We ran rev-vdW-DF2 with spin-orbit coupling on a pair of Ga2Te3 monolayers isostructural with α-In2Se3 and stacked fourfold side to fourfold side as AcBbA (lower) and BcCaB (upper) (sites lettered from the bottom, anions in capitals) (remark: not checked against measurements; rough, as the gap is nearly or fully closed; a layer's own planes slip at some shifts, so it may keep its form only by symmetry) and found that its mean electrostatic potential at the upper layer's atoms minus the lower's is -8.9 mV. We ran rev-vdW-DF2 with spin-orbit coupling on a parallel bilayer of GaSe-type AlS in AbbA BccB stacking (sites lettered from the bottom, anions in capitals) (remark: not checked against measurements) and found that its mean electrostatic potential at the upper layer's atoms minus the lower's is 8.2 mV.